Simulation summary

Calculations on Rh4AlGe3 (space group R3) with r2SCAN meta-GGA yield an average vacancy-set energy of 0.86 eV.
With r2SCAN meta-GGA, we obtain for Nb4Sn3 (space group I4/mmm) an average vacancy-set energy of 1.95 eV.